First-principles data

| Crystal | Symmetry | Case | Theory | Remark | Substitution energy [eV] |
|---|---|---|---|---|---|
| CaYB₂O₆ | R3̄, No. 148 | C dopant on a B site, 1 in 8 | DFT (PBEsol) | - | 0.54 |
| In₆NP₃As₂ | Pm, No. 6 | Pb dopant on an In site (site 2 of 6), 1 in 12 | optB88-vdW | doubtful: it includes the strain energy of another functional's geometry | 1.00 |
| Ca₂ZrPbO₆ | R3, No. 146 | Se dopant on an O site (site 1 of 2), 1 in 24 | DFT-LDA | doubtful: it includes the strain energy of another functional's geometry | 5.05 |
| L21 HoAg₂In | - | Mg dopant on an In site, 1 in 8 | MACE-MPA-0 (machine-learned potential) | - | 0.23 |
| Ca3LaTi4O12 | Pm | Hf substituting for Ti (site 2 of 2), 1 in 8 | r2SCAN+D3(BJ)-ATM | doubtful: it includes the strain energy of another functional's geometry | -0.55 |
| V₄Mo₃Co | P4/mmm, No. 123 | Ta dopant on a Mo site (8-fold site), 1 in 12 | r2SCAN+rVV10 | doubtful: it includes the strain energy of another functional's geometry | 0.28 |
| Ta₄V₃Rh | P4/mmm, No. 123 | Ti dopant on a vanadium site (site 3 of 3), 1 in 12 | DFT (PBEsol) | - | 0.33 |
| BaBr2F8 | I-4 | O substituting for F (site 2 of 4), 1 in 32 | MS1 | doubtful: it includes the strain energy of another functional's geometry | 2.14 |
| B-tantalum pentoxide | - | Sb dopant on a Ta site, 1 in 8 | HSE06 hybrid DFT | - | 5.72 |
| MgV₂O₄ | I4₁/amd, No. 141 | Li dopant on a vanadium site, 1 in 8 | r2SCAN meta-GGA | doubtful: the reference from which the result counts may be unsound | 0.31 |
| Sn₂GeTe₄ | P1̄, No. 2 | Bi dopant on a Sn site, 1 in 10 | MACE-MPA-0 (machine-learned potential) | - | -0.03 |
| Yb₄Rh₇Sb₆ | Im3̄m, No. 229 | Pb dopant on a Sb site, 1 in 24 | DFT (PBEsol) | - | 1.05 |